We ran PBE0-D3(BJ) on the gas-phase reaction NbCl4(NH2) → NbCl4 + NH2 and found that its Nb-N bond distance to the departing ligand in the reactant complex is 1.938 angstrom, its sum of Wiberg-Mayer bond orders to the leaving ligand is 1.17, its relaxed force constant of the bond that breaks is 376 N/m, its sum of Bader atomic charges over the leaving ligand in the reactant is -0.38 e and its vertical bond dissociation energy, electronic energy only is 369 kJ/mol.